Computed values

Calculations on monoclinic Hf₂ReS₃Se₃ (Cm, #8) (ε_biax = +1% in the (001) plane) with r²SCAN+D3(BJ) yield a computed band gap of 0.00 eV. Calculations on hexagonal ReCo₃ (P6₃/mmc, #194) with MS1 (remark: doubtful) yield a density of states within about 0.2 eV of the Fermi level of 0.795 states/eV per atom. Calculations on monoclinic Ca₂SiSe₄ (P2₁/m, #11) (lattice parameters set to Ca₂SiS₄ values) with r2SCAN meta-GGA yield an electron effective mass of 0.44 m_e. With DFT (PBEsol), we obtain for MnFe2Co4Pd2 (P3m1) a formation energy of 0.13 eV/atom.